DFT results

Calculations on migration of the F interstitial in zinc-blende aluminum arsenide (path: the lowest for long-range travel, charge -1) with r²SCAN (remark: not checked against measurements) yield a migration energy E_m at ΔV/V_0 = -1.5% (hydrostatic) of 1.407 eV, a migration energy E_m at ΔV/V_0 = +1.5% (hydrostatic) of 1.380 eV, an E_m at -2% biaxial (001) in-plane strain, most favourable orientation of 1.332 eV, an E_m at +2% biaxial (001) in-plane strain, most favourable orientation of 1.209 eV, a lowest migration barrier over all orientations with uniaxial stress along [110] giving -1% strain of 1.395 eV and a lowest migration barrier over all orientations with uniaxial stress along [110] giving +1% strain of 1.294 eV. Calculations on the reaction AsCl3(g) → AsCl2* + Cl* (dissociative adsorption) at two bonded surface atoms (bare Ge and bare Ge) on otherwise H-terminated Ge(110) (A = 1.36 nm² per surface cell) with r2SCAN+rVV10 (remark: not checked against measurements) yield a binding energy before reaction (negative if bound) of -0.57 eV and a reaction energy from separated reactants to product of -2.14 eV.